{"formula": "CaAu4Zn9", "sg": "I4/mcm, no. 140", "xc": "r2SCAN", "CIELAB lightness": 85, "CIELAB a*": -2, "yellowness (b*)": 2, "CIELAB chroma": 3}